Computed values

formula; space group; case; functional; result; experiment
orthorhombic ZrCuSi2; No. 44; NSP calculation; r²SCAN; volume 16 A^3/atom; -
3R-CuAlO2; -; gap: HSE06, wavelength: 589, thickness: 500; an independent-particle absorption spectrum (r²SCAN, shifted to HSE06's gap); Abbe's number 14.7; -
Zn-ZIF with CN at the 2-position and H at the 4- and 5-positions of the linker; -; -; our DFT code (PBE-D3); "ε(0) 2.60; mass density 1.03 g/cc; diameter of the largest included sphere (Di) 9.79 Å"; -
Pt3Ag/Rh(111) system at a strain of +0.8% and a temperature of 90 °C; -; -; VASP (RPBE); "d-band center -2.23 eV; lowest swap energy with the first subsurface layer 0.42 eV; metal–adsorbate stretching frequency of CO adsorbed atop 475 cm⁻¹; temperature of desorption 320 K; surface coverage of adsorbed CO 0.25 ML"; -
Pt; Fm-3m; no spin; r²SCAN; "mass density 21.19 g/cc; cohesive energy of the solid 5.68 eV/atom; D(EF) 1.916 per eV per atom"; "Pt (cubic, Fm-3m): density 21450 kg/m³ (293 K); Pt (fcc, Fm-3m): cohesive energy 5.85 eV per atom (0 K)"
Li3Ba4RhP2; R3m; (0001) surface; learned potential, on a structure that it relaxed and DFT didn't; ΔE_ads of N* (MLFF energy, MLFF-optimised geometry) -0.43 eV; -
hexagonal Li2Ca3S4; No. 186; -; r²SCAN; "mass density 2.35 g/cc; energy above the convex hull of competing phases 25 meV per atom; cohesive energy of the solid 4.48 eV/atom"; -
Si: the Si(001) surface with 2 As and 4 H added, structure 719ee2; -; -; our DFT code (PBEsol); energy change from the start -0.74 eV; -